| formula | case | functional | remark | initial-state Zn 1s binding-energy shift (relative to its element's mean in the defect-free film) [eV] | initial-state Zn 1s binding-energy shift (relative to the same atom without the defect) [eV] |
|---|---|---|---|---|---|
| amorphous InGaZnO4 | Zn atom (bonded to 4 O and 1 H; to 4 O without the defect; 2.01 Å from the defect) at interstitial H (charge -1; as H on metal; nearest metals Ga at 1.6 Å, Zn at 2.0 Å, Ga at 2.8 Å, In at 3.0 Å and Ga at 3.3 Å) | DFT-r2SCAN | not checked against measurements; a learned potential made the glass; usually not the lowest form at this charge; includes a lasting rearrangement of the glass; without the cell's charged background, about 0.2 eV higher per unit of positive charge; with the core hole its sign may differ | 0.26 | 0.06 |